Computed values

Li9P2N (R-3m) (-1.5% biaxial strain in the (10-10) plane) was studied in GLLB-SC, where its hole effective mass (harmonic mean over directions) equals 1.099 m0.
Within DFT-PBE, trigonal CuBiO2 (#156) (under 16 GPa) (remark: doubtful) is found to have a m_e* of 0.53 m0.
Within DFT-r2SCAN, a 2D form of ZrSn3S8 is found to have a VBM depth below vacuum of 6.97 eV.
tetragonal perovskite barium metatitanate (+1.6% (110) biaxial strain) was studied in GW (G0W0 from LDA), where its calculated E_g^dir equals 3.756 eV. In the lab, unstrained BaTiO3 (tetragonal, P4mm) shows a smallest direct gap of 3.13 eV (single crystal, 298 K, from k^2 extrapolation, optical absorption edge).
Within PET-OMat-S (machine-learned potential), tetragonal Fe5Pt2Ni3 (#123) (+0.5% (001) biaxial strain) is found to have a cell volume per atom of 12.3 Å³ per atom.
Within DFT-PBEsol, CuGaOSe (R3m) (at 3 GPa) is found to have a N(E) within ~0.2 eV of E_F of 0.385 states/eV per atom and an average electron speed at the Fermi level of 3.062 10⁵ m/s.
Within revPBE, tetragonal Fe6PtGe (#123) (uniaxial [001] strain of -2.4%) is found to have a N(E) within ~0.2 eV of E_F of 0.742 states/eV per atom, a degree of spin polarisation around E_F of -30.73 % and a largest atomic spin magnetic moment of 2.620 Bohr magnetons.
hexagonal Y2OTe2 (#187) was studied in DFT-PBE, where its Debye temperature from elastic constants equals 218.8 K.
trigonal ordered Cs0.5Li1.5S (#164) (+1% (0001) biaxial strain) was studied in HSE06@PBE, where its calculated bandgap equals 3.55 eV.
Within DFT-PBEsol, orthorhombic Al3PAs2 (#44) (uniaxial [010] strain of -1%) (remark: without LO-TO splitting) is found to have a highest Γ-point phonon frequency of 421 cm-1.
B4 zinc monoxide (uniaxial [0001] strain of +3%) was studied in PBEsol0, where its calculated E_g^dir equals 3.018 eV. Measurements on unstrained ZnO (wurtzite, P63mc) find a band gap of 3.2 eV.
orthorhombic ordered Ta0.6Nb0.4N (#38) (-1% (001) biaxial strain) was studied in DFT-r2SCAN, where its a equals 2.852 Å, its cell parameter along the b axis equals 2.913 Å, its cell parameter along the c axis equals 25.64 Å, its density ρ equals 12.45 g/cc, its avg. NN distance r_NN equals 2.207 Å and its shortest Nb–neighbor distance in the first coordination shell equals 2.218 Å.
Within MACE-MPA-0 (machine-learned potential), monoclinic ordered Rb0.5K0.5LaTe2 (#12) (uniaxial strain ∥ [001]: +1.5%, transverse dimensions constant) is found to have a strain-induced change in total energy of 1.553 meV/atom and a uniaxial normal stress (compression negative) of 0.803 GPa.
Within AM05, α-Ga2O3 (R-3c) (-1.5% biaxial strain in the (11-20) plane, other dimensions held) is found to have a calculated E_g^dir of 2.752 eV. As measured, unstrained Ga2O3 (α (corundum), R-3c) has a smallest direct gap of 5.3 eV.
A 2D form of BiSbTe3 (in-plane strain: +3.2%, biaxial) was studied in DFT-PBEsol, where its calculated E_g^dir equals 0.948 eV.
SnAl2 (Pnnm) was studied in DFT-PBEsol, where its N(E) within ~0.2 eV of E_F equals 0.479 states/eV per atom.
A sheet of SnGeSe2 (+2% uniaxial strain along a shortest lattice vector) was studied in DFT-HSE06 (remark: doubtful), where its VBM depth below vacuum equals 5.16 eV.
tetragonal TaVO4 (#113) (moments aligned ferromagnetically) was studied in DFT-PBEsol, where its ΔH_f equals -2.70 eV atom⁻¹.
Within DFT-PBEsol, kalsilite (KAlSiO4) (#173) is found to have a m_e* of 0.48 m0.
hexagonal ordered W0.5Mo0.5STe (#187) (under 6 GPa) was studied in rVV10, where its lowest optical phonon frequency at Γ (imaginary shown as negative) equals 36.90 cm-1.
orthorhombic WVN2 (#25) was studied in DFT-PBEsol, where its N(E) within ~0.2 eV of E_F equals 0.469 states/eV per atom, its average electron speed at the Fermi level equals 4.073 10⁵ m/s, its arithmetic mean of the Voigt and Reuss shear moduli equals 246.1 GPa, its Young's modulus E in the Hill approximation equals 606.7 GPa, its Voigt-Reuss-Hill Poisson ratio ν_VRH equals 0.233 and its longitudinal wave velocity of the polycrystalline aggregate equals 7.749 km s⁻¹.
A sheet of InTe (+1% biaxial strain in its plane) was studied in DFT-PBE, where its conduction band minimum below the vacuum level equals 4.19 eV.
Within DFT-PBE, In3AlP4 (P-43m) is found to have a hole effective mass (harmonic mean over directions) of 0.224 m0.
Within DFT-r2SCAN, tetragonal TiIrCo2 (#123) (remark: without LO-TO splitting) is found to have a highest Γ-point phonon frequency of 267 cm-1.